crystal; system; functional; remark; lowest Γ-point optical phonon frequency (20-atom cell, no LO-TO splitting) [cm⁻¹]; frequency of the hardest optical Γ mode in the 20-atom cell with no LO-TO correction [cm⁻¹]
SrTiO3 perovskite; unstressed R3c structure; PBEsol; "not checked against measurements; its symmetry isn't settled"; 23; 822